Computed values

According to PBE0-D3(BJ)/SMD//B3LYP-D4 with no outer waters, the aqueous conversion of [BiCl2(H2O)6]⁺ (dodecahedral, singlet) to [BiCl2(H2O)4]⁺ (pentagonal pyramidal, singlet) (balanced by liquid water) (remark: not checked against measurements) has a change in standard Gibbs free energy at 25 °C of -7.7 kJ mol⁻¹.

At the r²SCAN-D4/SMD//B3LYP-D4 with no outer waters level, the aqueous conversion of [Zn(C2H3N3)2(H2O)4]²⁺ (octahedral, singlet, ligand bound by 2 ring N, protonated at ring N ×2) to [Zn(C2H3N3)2(H2O)3]²⁺ (trigonal bipyramidal, singlet, ligand bound by 2 ring N, protonated at ring N ×2) (balanced by liquid water; ligand, in any protonation state: 1,2,4-triazole) (remark: not checked against measurements) shows a change in standard Gibbs free energy at 25 °C of 0.9 kJ mol⁻¹.

At the ωB97M-V/SMD//B3LYP-D4 with no outer waters level, the aqueous conversion of [Pb(NH3)(OH)(H2O)2]⁺ (distorted seesaw, singlet) to [Pb(NH3)(OH)]⁺ (bent, singlet) (balanced by liquid water) (remark: not checked against measurements) shows a change in standard Gibbs free energy at 25 °C of 8.6 kJ mol⁻¹.

According to PBE0-D3(BJ)/SMD//B3LYP-D4 with no outer waters, the aqueous conversion of [Cu(CH3O3S)(H2O)3] (roughly tetrahedral, singlet, ligand bound by 1 sulfuryl O) to [Cu(CH3O3S)(H2O)] (linear, singlet, ligand bound by 1 sulfuryl O) (balanced by liquid water; ligand, in any protonation state: methanesulfonate) (remark: not checked against measurements) has a change in standard Gibbs free energy at 25 °C of -11.8 kJ mol⁻¹.